α-CaAlF$_5$, p-type conduction; r2SCAN + spin-orbit coupling (remark: The holes are so heavy that they may hop rather than move in bands, which the calculation assumes); thermopower S with 1e+18 carriers/cm³ at 900 K: 882 uV/K; thermopower S with 1e+19 carriers/cm³ at 900 K: 684 uV/K; thermopower S with 1e+20 carriers/cm³ at 900 K: 486 uV/K; thermopower S with 1e+21 carriers/cm³ at 900 K: 288 uV/K
V2O5 (space group P21/c), holes; r2SCAN + spin-orbit coupling (remark: The holes are so heavy that they may hop rather than move in bands, which the calculation assumes); thermopower S with 1e+18 carriers/cm³ at 900 K: 871 uV/K; thermopower S with 1e+19 carriers/cm³ at 900 K: 673 uV/K; thermopower S with 1e+20 carriers/cm³ at 900 K: 474 uV/K; thermopower S with 1e+21 carriers/cm³ at 900 K: 276 uV/K
Ag2In2TeS3 (space group C2), holes; r2SCAN + spin-orbit coupling (remark: The undoped crystal's own electrons and holes change the coefficient by 10 μV/K or more up to 10¹⁹ per cm³ at 900 K, and the second set's often at heavier doping and lower temperature too. Those values hang on the gap, and on giving electrons and holes the same relaxation time. r2SCAN usually makes a gap too narrow. HSE06 gives these bands a gap of 1.29 eV); thermopower S with 1e+18 carriers/cm³ at 900 K: 17 uV/K; thermopower S with 1e+19 carriers/cm³ at 900 K: 512 uV/K; thermopower S with 1e+20 carriers/cm³ at 900 K: 339 uV/K; thermopower S with 1e+21 carriers/cm³ at 900 K: 170 uV/K
rubidium strontium chromium oxide Rb$_2$SrCr$_2$O$_8$ (space group R-3m), p-type conduction; HSE06 + spin-orbit coupling; thermopower S with 1e+18 carriers/cm³ at 900 K: 829 uV/K; thermopower S with 1e+19 carriers/cm³ at 900 K: 631 uV/K; thermopower S with 1e+20 carriers/cm³ at 900 K: 433 uV/K; thermopower S with 1e+21 carriers/cm³ at 900 K: 239 uV/K
orthorhombic CuS (space group Cmcm), holes; HSE06 + spin-orbit coupling; thermopower S with 1e+18 carriers/cm³ at 900 K: 16 uV/K; thermopower S with 1e+19 carriers/cm³ at 900 K: 16 uV/K; thermopower S with 1e+20 carriers/cm³ at 900 K: 16 uV/K; thermopower S with 1e+21 carriers/cm³ at 900 K: 13 uV/K
Mg$_3$PN (space group P4/mbm), p-type conduction; r2SCAN + spin-orbit coupling; thermopower S with 1e+18 carriers/cm³ at 900 K: 656 uV/K; thermopower S with 1e+19 carriers/cm³ at 900 K: 458 uV/K; thermopower S with 1e+20 carriers/cm³ at 900 K: 268 uV/K; thermopower S with 1e+21 carriers/cm³ at 900 K: 130 uV/K
CoAsS (space group Pmn2$_1$), p-type conduction; r2SCAN + spin-orbit coupling (remark: The undoped crystal's own electrons and holes change the coefficient by 10 μV/K or more up to 10¹⁹ per cm³ at 300 K, up to 10²⁰ at 600 K and up to 10²⁰ at 900 K, and the second set's often at heavier doping and lower temperature too. Those values hang on the gap, and on giving electrons and holes the same relaxation time. r2SCAN usually makes a gap too narrow. HSE06 gives these bands a gap of 0.78 eV); thermopower S with 1e+18 carriers/cm³ at 900 K: 16 uV/K; thermopower S with 1e+19 carriers/cm³ at 900 K: 26 uV/K; thermopower S with 1e+20 carriers/cm³ at 900 K: 97 uV/K; thermopower S with 1e+21 carriers/cm³ at 900 K: 66 uV/K
moganite (SiO$_2$) (space group C2/c), electrons in the conduction band; HSE06 + spin-orbit coupling; thermopower S with 1e+18 carriers/cm³ at 900 K: -546 uV/K; thermopower S with 1e+19 carriers/cm³ at 900 K: -350 uV/K; thermopower S with 1e+20 carriers/cm³ at 900 K: -165 uV/K